Calculated properties

Crystal & Space group & Case & Functional & Remark & Result \\
\hline
ruthenium (Ru) & #194 & (0001) cleavage with O occupying interstitial sites on the fracture plane, 3.95 O atoms/nm² (1 per 4 primitive surface cells), charge-neutral supercell, cleaved between atomic layers 2.13 Å apart & RPBE on rescaled r2SCAN geometries & not checked against measurements & change in rigid work of separation per O atom relative to the pure crystal -2.74 eV; ideal cleavage strength (rigid separation, estimated at the opening where the r2SCAN stress peaks) 29.6 GPa; relative change in cohesive strength vs. the pure crystal (estimated at the r2SCAN peak-stress separation) -15.2 % \\
amorphous In-Ga-Zn-O (In:Ga:Zn = 10:1:1) & - & O atom (bonded to 2 In and 1 Ga; 2.98 Å from the defect) at an O vacancy holding one H (charge -1; as H on metal; the missing O was bonded to 3 In; nearest metals In at 2.1 Å, In at 2.1 Å, In at 3.1 Å, In at 3.6 Å and Ga at 3.7 Å) & LAK on r2SCAN geometries & such values missed their lab check; a learned potential made the glass; it may ionize in a larger cell; metals trap two of the electrons, and in HSE06 such forms are almost never as stable as charge +1; includes a lasting rearrangement of the glass & ¹⁷O quadrupolar coupling constant C_Q 4.16 MHz \\
Ir(111) with a quarter monolayer of O adsorbed at fcc hollows in a (2×2) pattern & - & O atom (bonded to H and O; donating an H bond to O) of intact adsorbed H2O2, at a coverage of 0.98/nm² & PBEsol ΔSCF on r2SCAN+rVV10 geometries & at best metastable, as a reacted form is lower & O 1s core-electron binding energy (CEBE) from E$_{F}$ on a scale anchored to one measured line 531.61 eV \\
polar o-HfO$_{2}$ with 75% of the cations replaced by Zr & - & zero external stress, single Zr$_{24}$Hf$_{8}$O$_{64}$ SQS cell, lowest-lying free (unconstrained) switching path found, 32-f.u. cell & DFT-LDA & not checked against measurements; its saddle is one of uniform reversal & energy barrier for polarization reversal 46.9 meV per formula unit \\
aqueous equilibrium [Ga(H2O)6]³⁺ + C10H12N2O8⁴⁻ ⇌ [Ga(C10H12N2O8)]⁻ + 6 H2O & - & ligand, in any protonation state: ethylenediaminetetraacetate & LC-ωPBE-D3(BJ)/SMD//B3LYP-D4 with no outer waters & the same calculation in ωB97M-V/SMD missed its lab check; the method's mean absolute error on like measurements is 8.8 log units & log10 of the stability constant at 25 °C 75.5 \\
unsupported 8-cation-layer (001) slab cleaved from ferroelectric o-ZrO$_{2}$ (Pca21) & - & c-axis polarization, per 27 Å² cell: 1 extra OH⁻ on the positive side, 1 extra H⁺ on the negative side & one-shot HSE06 on r2SCAN+rVV10 orbitals and geometries & not checked against measurements; rough, as the bare film leaves this phase & H$_{2}$O adsorption energy per pair of charges placed on the faces, relative to the clean slab (negative if exothermic) -0.506 eV \\
the gas-phase dissociative ionization e⁻ + FeO(OH) → FeO⁺ + OH + 2 e⁻ & - & - & ωB97M-V//ωB97X-D3(BJ) & not checked against measurements; a ground state's spin is unsure & E$_{th}$ (thermochemical, 0 K) 12.43 eV \\
Si$_{0.5}$Ge$_{0.5}$(100) with each Si–Ge dimer capped by OH at Si and H at Ge, alternating sides along the row & - & etch step (*Ge)(*GeH)(*Si)Si(OH) + HF(g) + HF(g) → (*Ge)(*Si)SiF(OH) + *GeH2 + HF(g) (HF breaking the Si-Ge dimer bond, with a second HF as the proton's relay), Si site, nearest neighbors before the step: O 1.66 Å, Si 2.36 Å, Ge 2.40 Å, Ge 2.46 Å, bond broken: 2.46 Å, cell area: 1.22 nm² & RPBE//r2SCAN+rVV10 & r2SCAN+rVV10 missed its lab check on barriers; one random arrangement of the alloy & reaction barrier measured from the adsorbed initial state 1.46 eV; TS energy relative to isolated reactants 0.75 eV; energy barrier for the back reaction from the adsorbed product complex 1.76 eV \\
wurtzite GaN & P63mc & Sb on N's site, charge +1, spin 1/2, about C1 symmetry, nucleus: Ga with 3 N at 1.93 Å and 1 Sb at 2.40 Å, 2.4 Å from the atom with the most spin & DD-PBE0 on HSE06 geometries & the isotropic part lacks core polarization & isotropic hyperfine parameter a(⁶⁹Ga) -40.4 MHz; ⁶⁹Ga anisotropic hyperfine parameter b (A∥ = a + 2b) -2.05 MHz \\
the gas-phase dissociative ionization e⁻ + CHF2CF2CH2F → CHF2CF2CHF + H⁺ + 2 e⁻ & - & parent molecule: 1,1,2,2,3-pentafluoropropane & CCSD(T)//ωB97X-D3(BJ) & - & E$_{th}$ (thermochemical, 0 K) 17.93 eV \\
hafnon (hafnium silicate) & - & nitrogen diffusing interstitially, path: the lowest for long-range travel along one line, charge -3 & hybrid DFT (HSE06) & a rival form or path lies close; not checked against measurements & migration volume ΔV$_{m}$ = ∂E$_{m}$/∂P -4.9 Å^3; strain derivative of the migration barrier for biaxial strain in the (001) plane (tensile positive) 146 meV/%; smallest signed change in migration barrier per unit tensile strain over all orientations, uniaxial stress along [100] 69 meV/%; largest (most positive) strain coefficient of the migration energy among orientations, under uniaxial tension along [100] 70 meV/% \\
TiN(001)–amorphous Al$_{2}$O$_{3}$–TiN(001) junction & - & Al atom (bonded to 6 O at 1.87 to 2.19 Å; 3.9 Å into the amorphous Al2O3 from the electrode's outer plane) in a stack & LAK ΔSCF on r2SCAN geometries & atoms' shifts narrowly missed their lab check; one small model of the interface; the stack has a lower, rebuilt form; the shift's zero is unsure by a few tenths of an eV; the frozen core made Al's shifts 12% off in test molecules & core-level shift (CLS) of Al 2p from its mean binding energy in amorphous Al$_{2}$O$_{3}$ between 3 and 5.5 Å from the metal 0.09 eV \\
F⁻ attack on a Sn(OH)$_{3}$-OSn(OH)$_{3}$ cluster representing SnO$_{2}$ with Sn–O bond rupture in aqueous medium & - & with 4 more explicit water molecules and 1 mol dm⁻³ etchant, entering group attaches to the metal first, not the most favourable route found & ωB97M-V/C-PCM//B3LYP-D4 & this method missed its lab check; the metal has fewer neighbors than in many solids, so may react far more easily than its film; the metal may hold too few waters; ωB97M-V's barriers on metals are below measured ones; forms with a further bridge, which can be much lower, were left out & Gibbs free energy of activation ΔG‡ at 25 °C for the greatest climb from the reactants or any previously reached minimum 57.0 kJ mol⁻¹ \\
bare a-InGaZnO$_{4}$ & - & - & r2SCAN ΔSCF on r2SCAN+rVV10 geometries & its lab check passed, but had no case like this; one small patch, and a learned potential made the glass; its calibration, in a metal, may not carry over & In 3d5/2 core-level binding energy of an interior atom about 5 Å below the surface (relative to vacuum, calibrated against one experimental peak) 450.38 eV; Ga 2p3/2 core-level binding energy of an interior atom about 5 Å below the surface (relative to vacuum, calibrated against one experimental peak) 1123.01 eV; Zn 2p3/2 core-level binding energy of an interior atom about 5 Å below the surface (relative to vacuum, calibrated against one experimental peak) 1027.16 eV \\
Ga$_{2}$O$_{3}$ in the amorphous state & - & Ga atom (neighbours O at 1.86, 1.88 and 1.88 Å; nearest metal Ga at 3.08 Å; 1.76 Å from the defect) with the most spin in its sphere at an O vacancy (charge +1; the missing O was bonded to 4 Ga; nearest metals Ga at 1.8 Å, Ga at 2.2 Å, Ga at 2.2 Å, Ga at 2.3 Å and Ga at 3.4 Å) & LAK on r2SCAN geometries & not checked against measurements; a learned potential made the glass; the isotropic part lacks core polarization; this form is never the stable one in HSE06 & ⁶⁹Ga isotropic hyperfine coupling constant 3102 MHz; smallest-magnitude ⁶⁹Ga A-tensor principal value 3016 MHz; intermediate-magnitude principal value of the ⁶⁹Ga hyperfine tensor 3018 MHz; largest-magnitude principal value of the ⁶⁹Ga hyperfine tensor 3272 MHz \\
bare (10-10)-oriented β-Si$_{3}$N$_{4}$ surface & - & surface Si atom (bonded to 3 N, and to F of the adsorbate; 0.4 Å above the adsorbate-free surface's top heavy atom) beside reacted HF (split into F (on Si) and H (on N)), at a coverage of 0.76/nm² & r2SCAN ΔSCF on r2SCAN+rVV10 geometries & its lab check passed, but had no case like this; other products may be lower & binding energy E$_{b}$ of the silicon 2p3/2 level with respect to the vacuum level of the surface without adsorbates (calibrated to one measured line) 108.24 eV; Si 2p3/2 binding energy shift relative to the substrate peak 0.85 eV; initial-state contribution to the Si 2p3/2 core-level shift relative to the substrate peak 0.40 eV; core-hole screening contribution to the Si 2p3/2 BE shift relative to the substrate signal 0.45 eV \\
Si(110) surface with all other sites capped by H & - & band of the Si-H stretch of SiH bonded to three Si (2 modes per cell) at the reacting site before the step BH3(g) → BH2* + H* (at two bonded surface atoms (bare Si and bare Si)), A$_{cell}$ = 1.3 nm² & r2SCAN+rVV10 & - & lower end of the band's harmonic frequency range 2132 cm-1; upper end of the band's harmonic frequency range 2141 cm-1; ν̃_harm (E ⊥ surface) 2140 cm-1; IR frequency in the harmonic approximation, with the E-field along the surface 2135 cm-1 \\
ferroelectric orthorhombic hafnium oxide & - & substitutional magnesium impurity at the hafnium site (MgHf), ground-state configuration in each charge state & hybrid DFT (HSE06) & not checked against measurements & relaxation volume (charge state -2, electron reservoir at the VBM) 2.5 Å^3; relaxation volume of the defect with charge -2, electron chemical potential at the CBM -0.3 Å^3; gradient of formation energy against tensile biaxial strain, (001) plane, charge -2, p-type limit (E$_{F}$ at VBM) -24 meV/%; dE^f/dε under [100] uniaxial tension, charge state -2, E$_{F}$ = E$_{V}$ 28 meV/% \\
otherwise H-capped Si(001)-(2×1) slab in which one C replaces the other atom of the first atom's dimer & - & reaction Cl* + H* → HCl(g) (recombinative desorption) at neighbouring atoms of two dimers in one row (Si-Cl and Si-H), lateral cell area of 2.36 nm² & r2SCAN+rVV10 & the saddle may be that of another motion & d(Cl–H) at the TS (bond formed) 1.28 Å; TS bond length of the Si–H bond that is cleaved 4.88 Å; TS bond length of the Si–Cl bond that is cleaved 2.88 Å; lower bound on the magnitude of the imaginary frequency at the transition state 124 cm-1 \\
gaseous Ir(Me-amd) & - & name: (N,N'-dimethylacetamidinato)iridium & binary-encounter-Bethe (BEB) theory on Hartree-Fock orbitals with an ωB97M-V threshold & not checked against measurements; Hartree-Fock's electronic state may differ from DFT's & ionization rate constant K$_{iz}$ for Maxwellian electrons at T$_{e}$ = 2 eV 2.5e-15 m³/s; ionization rate constant K$_{iz}$ for Maxwellian electrons at T$_{e}$ = 3 eV 1.1e-14 m³/s; ionization rate constant K$_{iz}$ for Maxwellian electrons at T$_{e}$ = 5 eV 4.8e-14 m³/s; ionization rate constant K$_{iz}$ for Maxwellian electrons at T$_{e}$ = 10 eV 1.9e-13 m³/s \\
reaction MoH2Cp2* → MoHCp2* + H* on Mo(110) precovered with 11.4 O per nm² & - & lateral cell area: 1.75 nm² & optB88-vdW//rev-vdW-DF2 & the same calculation in rev-vdW-DF2 missed its lab check on clean surfaces' barriers; the layer has a lower arrangement that the search missed; the barrier may be far too high, as the path may not begin at the reactant's lowest pose; the layer rearranges into a higher form than its reference, and a lower one may exist; a lower path, on which other bonds change too, may exist; it binds differently on the clean surface & change in transition-state energy from the clean surface, with both energies relative to the gas 3.86 eV \\
vapor-phase SiCl$_{2}$ insertion into a bond of SiCl$_{4}$ producing Si$_{2}$Cl$_{6}$ & - & - & PBE0-D3(BJ)//ωB97X-D3(BJ) & the same calculation in ωB97M-V missed its lab check on activation energies & singlet TS enthalpy relative to isolated reactants (T = 298 K) 32.4 kJ mol⁻¹ \\
amorphous SiO2 with 4.1 F per nm² & - & reaction MoCl5 → MoCl4* + Cl*, 1.45 nm² cell & rev-vdW-DF2//r2SCAN+rVV10 & not checked against measurements; one patch of a glass that a learned potential made; the slab has a lower form & reaction energy from the separated reactants to the adsorbed products -0.80 eV \\
h-BN-like Ga$_{0.75}$Sc$_{0.25}$N with 2.08% B substitution on the cation sublattice, layers constrained to be planar & - & σ = 0, single SQS configuration, Ga$_{35}$Sc$_{12}$BN$_{48}$ & DFT (PBEsol) & not checked against measurements & cell length a 3.394 Å; lattice constant c 4.612 Å \\